Simulation summary

BaCaAl4Si4O16 (space group P-3) was studied in r²SCAN+rVV10, where its ρ equals 3.07 g/cm^3, its signed distance to the hull of all other phases (positive above) equals 22 meV/atom and its atomization energy per atom equals 6.53 eV per atom. Fe3Ga2Te2 (space group C2/m) was studied in DFT (r2SCAN), where its net spin moment equals 0.00 Bohr magnetons per atom. Within DFT (r2SCAN), the (001) surface of Ba8SnO6 (space group I4/mmm) is found to have a work function φ of 2.55 eV. Within learned potential, on a structure that it relaxed and DFT didn't, zinc-blende InP(110) (space group F-43m) is found to have an O adsorption energy from a machine-learned potential (geometry optimized with that potential, not DFT) of 1.02 eV, a S adsorption energy from a machine-learned potential (geometry optimized with that potential, not DFT) of 0.20 eV and an adsorption energy of O relative to that of S from a machine-learned potential, on a structure relaxed with that potential rather than DFT of 0.82 eV.